| formula | symmetry | theory | longitudinal speed of sound in a polycrystal [km/s] | transverse speed of sound in a polycrystal [km/s] | elastic Debye temperature [K] |
|---|---|---|---|---|---|
| Ga6As5N | P31m | PET-OMAD-S (machine-learned potential) | 4.854 | 2.717 | 330.1 |
| NaLiSrSiO4 | I-4 | HISS | 6.597 | 3.680 | 535.7 |